MgGdRbSe3 (Cmcm), 155Gd Mössbauer spectrum | r2SCAN+rVV10 | Gd IS (vs. SmPd3 source): 0.51 mm/s | electric quadrupole interaction parameter eQV_zz for gadolinium: 3.86 mm/s | principal component of the electric field gradient at the gadolinium site: 8.77 ×10²¹ V/m² | EFG asymmetry parameter η at the Gd site: 0.44
GdCrI6 (C2), 155Gd Mössbauer spectrum | r2SCAN+rVV10 | Gd IS (vs. SmPd3 source): 0.51 mm/s | electric quadrupole interaction parameter eQV_zz for gadolinium: 1.31 mm/s | principal component of the electric field gradient at the gadolinium site: 2.98 ×10²¹ V/m² | EFG asymmetry parameter η at the Gd site: 0.40
GdAmV2O8 (I-4m2), 155Gd Mössbauer spectrum | r²SCAN | Gd IS (vs. SmPd3 source): 0.61 mm/s | electric quadrupole interaction parameter eQV_zz for gadolinium: 1.93 mm/s | principal component of the electric field gradient at the gadolinium site: 4.38 ×10²¹ V/m² | EFG asymmetry parameter η at the Gd site: 0.03
Ag3Gd2RbTe5 (Cmcm), 155Gd Mössbauer spectrum | r2SCAN+rVV10 | Gd IS (vs. SmPd3 source): 0.58 mm/s | electric quadrupole interaction parameter eQV_zz for gadolinium: -2.39 mm/s | principal component of the electric field gradient at the gadolinium site: -5.42 ×10²¹ V/m² | EFG asymmetry parameter η at the Gd site: 0.40
Tl2ZnMg3Y2Gd (Amm2), 155Gd Mössbauer spectrum | r²SCAN | Gd IS (vs. SmPd3 source): 0.44 mm/s | electric quadrupole interaction parameter eQV_zz for gadolinium: 4.05 mm/s | principal component of the electric field gradient at the gadolinium site: 9.20 ×10²¹ V/m² | EFG asymmetry parameter η at the Gd site: 0.86
Al10Au5Gd2Si2 (I4/mmm), 155Gd Mössbauer spectrum | r²SCAN | Gd IS (vs. SmPd3 source): 0.65 mm/s | electric quadrupole interaction parameter eQV_zz for gadolinium: 4.24 mm/s | principal component of the electric field gradient at the gadolinium site: 9.64 ×10²¹ V/m² | EFG asymmetry parameter η at the Gd site: 0.00
CdPd2Gd2 (P4/mbm), 155Gd Mössbauer spectrum | r²SCAN | Gd IS (vs. SmPd3 source): 0.22 mm/s | electric quadrupole interaction parameter eQV_zz for gadolinium: 2.67 mm/s | principal component of the electric field gradient at the gadolinium site: 6.08 ×10²¹ V/m² | EFG asymmetry parameter η at the Gd site: 0.03
GdAgP4O12 (P21/c), 155Gd Mössbauer spectrum | r²SCAN | Gd IS (vs. SmPd3 source): 0.62 mm/s | electric quadrupole interaction parameter eQV_zz for gadolinium: 4.62 mm/s | principal component of the electric field gradient at the gadolinium site: 10.5 ×10²¹ V/m² | EFG asymmetry parameter η at the Gd site: 0.68
Cu2GdKF8 (I422), 155Gd Mössbauer spectrum | r²SCAN | Gd IS (vs. SmPd3 source): 0.62 mm/s | electric quadrupole interaction parameter eQV_zz for gadolinium: 2.38 mm/s | principal component of the electric field gradient at the gadolinium site: 5.42 ×10²¹ V/m² | EFG asymmetry parameter η at the Gd site: 0.00
MoGdC2 (Pnma), 155Gd Mössbauer spectrum | r²SCAN | Gd IS (vs. SmPd3 source): 0.48 mm/s | electric quadrupole interaction parameter eQV_zz for gadolinium: -2.14 mm/s | principal component of the electric field gradient at the gadolinium site: -4.86 ×10²¹ V/m² | EFG asymmetry parameter η at the Gd site: 0.54
GdOI (P4/nmm), 155Gd Mössbauer spectrum | r2SCAN+rVV10 | Gd IS (vs. SmPd3 source): 0.53 mm/s | electric quadrupole interaction parameter eQV_zz for gadolinium: 6.87 mm/s | principal component of the electric field gradient at the gadolinium site: 15.6 ×10²¹ V/m² | EFG asymmetry parameter η at the Gd site: 0.00
Gd2PbI2 (P-3m1), 155Gd Mössbauer spectrum | r2SCAN+rVV10 | Gd IS (vs. SmPd3 source): 0.57 mm/s | electric quadrupole interaction parameter eQV_zz for gadolinium: 0.27 mm/s | principal component of the electric field gradient at the gadolinium site: 0.62 ×10²¹ V/m² | EFG asymmetry parameter η at the Gd site: 0.00